At the B3LYP-D4/C-PCM level, In–N bond cleavage in In(OH)2(H2O)-NH2 (a cluster model of InN) by H3PO4 in aqueous solution (3 additional explicit water molecules, 1 M etchant, pathway in which the metal first binds the incoming group) (remark: this method missed its lab check; the metal has fewer neighbors than in many solids, so may react far more easily than its film; the metal may hold too few waters; ωB97M-V's barriers on metals are below measured ones) shows a Gibbs energy rise at 25 °C (between the two points that set ωB97M-V's barrier) of 63.1 kJ/mol.
At the HSE06 on r²SCAN geometries level, an In atom (bonded to 5 O; 3.53 Å from the defect) at interstitial H (charge -1; as a hydroxyl; nearest metals In at 2.6 Å, Ga at 2.6 Å, Ga at 3.1 Å, In at 3.3 Å and Ga at 3.4 Å) in amorphous InGaZnO4 of low density (5.53 g/cm³) (remark: such values missed their lab check, which had only other elements; a learned potential made the glass; metals trap two of the electrons, and in HSE06 such forms are almost never as stable as charge +1) shows a quadrupole coupling C_Q of ¹¹⁵In of 245 MHz.
According to LC-ωPBE-D3(BJ)/SMD//B3LYP-D4, the aqueous cleavage of the Si-O bond of SiF3-OSi(CH3)3 (a cluster model of a silylated oxide or low-k film) by HF with H3O⁺ (associative mechanism, 3 additional explicit waters, preformed etchant complex at 1 mol/L) (remark: this method missed its lab check) has a Gibbs energy of the third intermediate relative to the separated reactants (adduct, 25 °C) of 19.0 kJ/mol, a Gibbs energy of the fourth transition state relative to the separated reactants (Si-O breaks, 25 °C) of 45.9 kJ/mol and a Gibbs energy of the product complex relative to the separated reactants (25 °C) of 29.0 kJ/mol.
According to ωB97M-V//r²SCAN+rVV10, the reaction La(hfac)2* + Cl* → La vacancy + LaCl(hfac)2(g) at a top La atom (originally bonded to 8 Cl) on (10-10) LaCl3 surface (surface area of 1.96 nm² per cell) (remark: not checked against measurements) has a desorption energy of the etch product of 4.90 eV.